We ran DFT (r2SCAN) on Bi substituting for In in alpha′-Ag3In [Pm-3m] (1 in 8) and found that its a-axis length is 4.211 Å, its average bond length at the dopant site (12 nearest neighbors) is 3.045 Å and its lattice volume change on a per-atom basis is 1.896 %.
When AgFe11Ge4 [P-43m] is calculated with DFT (r2SCAN), the a-axis length is 5.844 Å.